DFT results

CsICl2 (R-3m), +1.5% shear strain between [0001] and [1-100] / PBE+D3 (remark: without LO-TO splitting) / maximum zone-center phonon frequency (no LO-TO splitting): 248 cm^-1
YAlN2 (P3m1) / r2SCAN / calculated minimum direct band gap: 2.953 eV
InGa3Al2N6 (R3), -3% biaxial strain in the (0001) plane / PBEsol / CBM effective mass: 0.21 m_e
PtMoSe3Te (P3m1) / rev-vdW-DF2 / electronic DOS in a window of about ±0.2 eV centered on the Fermi energy: 0.576 states/eV per atom